According to phonons alone in r2SCAN, at 300 K, B4Th [P4/mbm, #127] has an electronic mean free path ℓ at T = 300 K calculated with r²SCAN of 16.1 nm.